Computed values

SevenNet-l3i5 (machine-learned potential) run on BaSr2Zn (C2/m, monoclinic), neutral missing Zn atom, 32-atom cell, from the pure elements finished: formation energy E_f = 0.35 eV
r2SCAN+SOC run on AgPd2Sc2 (P4/mbm, tetragonal), neutral Sc-on-Ag antisite, 30-atom cell, from the pure elements (remark: doubtful: it includes the strain energy of another functional's geometry) finished: formation energy E_f = -0.42 eV